According to PBEsol+DMFT, RuPt2Li (P4/mmm) has a computed band gap of 0.00 eV.
At the r2SCAN+rVV10 level, BaGe2F6 (Immm) shows a formation energy of -2.69 eV per atom.